Simulation summary

atomic Cl adsorbed on α-quartz SiO2(0001) with 9.7 F per nm², coverage 0.70 per nm² by ωB97M-V//r2SCAN+rVV10 (remark: not checked against measurements) => adsorption energy (negative if bound) -0.10 eV, adsorption energy relative to ½ Cl2 1.15 eV